Compound, Symmetry, Theory, Remark, ΔHf [eV/atom]
Ru4Co3Au2, Fmm2, TM, not the ground state; doubtful: it includes the strain energy of another functional's geometry, 0.27
V6RhNi, Pm-3, LAK, doubtful: it includes the strain energy of another functional's geometry, -0.20
TaNbIn, I4mm, r²SCAN+rVV10+SOC, doubtful: it includes the strain energy of another functional's geometry, 0.00
ordered Ba0.5Ca1.5LaN2, Pm, vdW-DF-cx, doubtful: it includes the strain energy of another functional's geometry, -1.24
TaW2Mo, Fm-3m, PET-OMAD-S (machine-learned potential), -, -0.05
TiCuSb, I4/mmm, WC, doubtful: it includes the strain energy of another functional's geometry, -0.28
IrCoNi2Al4, I4mm, DFT-r2SCAN, -, -0.70
Sn2SiGe, P63mc, DFT-HSE06, doubtful: it includes the strain energy of another functional's geometry, 0.08